Simulation summary

We ran LDA (VWN) on a (110)-oriented B2 ScRu surface (film thickness 13.4 Å) and found that its density of states within about 0.2 eV of the Fermi level is 0.832 states/eV per atom.